Simulation summary

Compound; Space group; Theory; Result
BiAgLa2S5; #62; r2SCAN; "ω_max 306 1/cm; average phonon frequency 156 1/cm; Debye temperature Θ_D based on the mean phonon frequency ⟨ω⟩ 299 K; width of the widest forbidden frequency range between phonon bands 0 1/cm; zero-point energy correction 29.0 meV/atom; constant-volume specific heat capacity at 298 K 0.281 J/g·K"
NiAs-type MgSe; -; r2SCAN; "ω_max 374 1/cm; average phonon frequency 174 1/cm; Debye temperature Θ_D based on the mean phonon frequency ⟨ω⟩ 334 K; width of the widest forbidden frequency range between phonon bands 0 1/cm; zero-point energy correction 32.4 meV/atom; constant-volume specific heat capacity at 298 K 0.453 J/g·K"
Cr4GaMnS8; #216; r2SCAN; "ω_max 385 1/cm; average phonon frequency 239 1/cm; Debye temperature Θ_D based on the mean phonon frequency ⟨ω⟩ 458 K; width of the widest forbidden frequency range between phonon bands 11 1/cm; zero-point energy correction 44.4 meV/atom; constant-volume specific heat capacity at 298 K 0.526 J/g·K"
Li2Si2O5; #60; r2SCAN; "ω_max 1272 1/cm; average phonon frequency 513 1/cm; Debye temperature Θ_D based on the mean phonon frequency ⟨ω⟩ 984 K; width of the widest forbidden frequency range between phonon bands 123 1/cm; zero-point energy correction 95.4 meV/atom; constant-volume specific heat capacity at 298 K 0.943 J/g·K"
HoFeO3; Pnma; r²SCAN+U; "ω_max 655 1/cm; average phonon frequency 332 1/cm; Debye temperature Θ_D based on the mean phonon frequency ⟨ω⟩ 636 K; width of the widest forbidden frequency range between phonon bands 27 1/cm; zero-point energy correction 61.7 meV/atom; constant-volume specific heat capacity at 298 K 0.367 J/g·K"
Al8Cu4Yb; #139; r2SCAN; "ω_max 393 1/cm; average phonon frequency 217 1/cm; Debye temperature Θ_D based on the mean phonon frequency ⟨ω⟩ 417 K; width of the widest forbidden frequency range between phonon bands 19 1/cm; zero-point energy correction 40.4 meV/atom; constant-volume specific heat capacity at 298 K 0.455 J/g·K"
Sn2CdBeP4; #82; r2SCAN; "ω_max 528 1/cm; highest LO phonon frequency at Γ 528 1/cm; average phonon frequency 248 1/cm; Debye temperature Θ_D based on the mean phonon frequency ⟨ω⟩ 475 K; width of the widest forbidden frequency range between phonon bands 117 1/cm; zero-point energy correction 46.0 meV/atom"
GdY7O12; I212121; r2SCAN; "ω_max 608 1/cm; highest LO phonon frequency at Γ 605 1/cm; average phonon frequency 316 1/cm; Debye temperature Θ_D based on the mean phonon frequency ⟨ω⟩ 607 K; width of the widest forbidden frequency range between phonon bands 32 1/cm; zero-point energy correction 58.8 meV/atom"